{"compound": "RhPt", "space_group": "I41/amd", "system": "(110) surface, 6.8 Å film", "method": "HSE06", "WF [eV]": 4.74}
{"compound": "ZrTiTe3 (010) surface", "space_group": "P21/m", "system": "3.8 Å thin film", "method": "LDA", "WF [eV]": 4.72}
{"compound": "NiCu2Si (100) surface", "space_group": "I-4m2", "system": "5.4 Å thin film", "method": "r2SCAN+rVV10", "WF [eV]": 4.85}
{"compound": "Hf2N", "space_group": "Pnnm", "system": "(010) surface, 13.6 Å film", "method": "HSE06", "WF [eV]": 3.68}